{"formula": "SiO2 on Si(110)", "case": "Si atom (bonded to 3 Si at 2.35 to 2.41 Å; 3.5 Å from the defect's centre; 8.4 Å into the Si from the interface) at a Si vacancy (charge -2; 6.7 Å into the Si from the interface) in a stack", "xc": "r²SCAN ΔSCF on HSE06 geometries", "remark": "atoms' shifts narrowly missed their lab check; one small model of the interface; the frozen core made Si's shifts 12% too large in test molecules", "Si 2p binding energy shift with respect to the average in the interior of defect-free silicon [eV]": -0.99}